Simulation summary

Compound, Symmetry, Case, Method, Remark, Result
CN3Nb4, Amm2, P-6m2 order, MACE-MPA-0 (machine-learned potential), -, average volume per atom 11.1 Å³/atom
LiFeP2O7, P21, -, GGA-PBE, not the ground state, net magnetization 0.45 μB per atom
molybdenum ditelluride, -, "sheet, +3.6% biaxial strain in its plane", Stillinger-Weber (force field), -, ΔE vs. the undeformed cell 29.35 meV atom⁻¹; mean in-plane stress (σxx + σyy)/2 (negative in compression) 3.285 N/m
lithium niobite, P-6m2, -, SevenNet-l3i5 (machine-learned potential), -, energy relative to the ordered P63/mmc structure 486.4 meV atom⁻¹
In3RbSe2, P6/mmm, -, GGA-PBEsol, -, minimum optical phonon frequency ω_min at the Γ point (imaginary modes negative) -49.28 1/cm
Ge11Pb, P3m1, -, GGA-PBEsol, -, average volume per atom 24.5 Å³/atom
Bi4P2SeTe5, P3m1, -2% biaxial strain in the (10-10) plane, optB88-vdW, -, ΔE vs. the undeformed cell 5.957 meV atom⁻¹; average in-plane stress (tensile positive) -1.555 GPa
Sb4S3Te3, C2/m, "+2% biaxial strain in the (001) plane, other dimensions held", r2SCAN+D3(BJ), -, mean nearest-neighbor separation 2.764 Å; shortest Te nearest-neighbour distance 2.976 Å; longest Te–X distance (X = first-shell neighbor) 3.116 Å
WMoAl10, P312, +2% biaxial strain in the (0001) plane, SCAN, -, computed bandgap energy 0.00 eV
Al5GaN6, Cm, -, PBE0@PBE, -, computed smallest direct gap 5.545 eV
HINi, P63/mmc, +0.75% uniaxial strain along [0001], GGA-PBE, doubtful, density of states within about 0.2 eV of the Fermi energy 0.481 states/eV per atom
HfMoS4, Pm, +2% biaxial strain in the (001) plane, PBE+D3(BJ), -, density of states within about 0.2 eV of the Fermi energy 0.578 states/eV per atom; ΔE vs. the undeformed cell 9.686 meV atom⁻¹; average in-plane stress (tensile positive) 4.143 GPa